Calculated properties

crystal; symmetry; method; calculated smallest valence-to-conduction band separation at the same k-point [eV]
Cd2CSe2Br4; P2/m; HSE06 hybrid DFT; 2.41